Calculated properties

bare Ru(0001) slab, C atom (bonded to 3 H and Si) of intact adsorbed SiMeCl3, surface concentration Γ = 0.99 nm⁻²
functional: r2SCAN+rVV10
remark: at best metastable, as a reacted form is lower
distance from C to its nearest bonded H neighbour: 1.09 Å
longest C–H bond: 1.10 Å
C-Si bond distance: 1.83 Å
height above the topmost non-hydrogen atom of the adsorbate-free surface: 3.6 Å